{"formula": "CH3-terminated amorphous SiO2 (4.1 Si-CH3 nm⁻²)", "case": "reacted tBuCOOH (turned into C6H13O2 (with CH3 from the slab, on Si)), surface coverage 0.69 nm⁻²", "xc": "r2SCAN on r2SCAN+rVV10 geometries", "remark": "one small patch, and a learned potential made the glass; other products may be lower", "vacuum-level shift upon adsorption (vs. the adsorbate-free surface) [eV]": 0.05}
{"formula": "Si(100)-(2×1), with one Cl on each dimer atom", "case": "reacted 3-hexyne (turned into C6H10Cl (with Cl from the slab, on Si)), coverage 0.85 per nm²", "xc": "r2SCAN on r2SCAN+rVV10 geometries", "remark": "other products may be lower", "vacuum-level shift upon adsorption (vs. the adsorbate-free surface) [eV]": -0.75}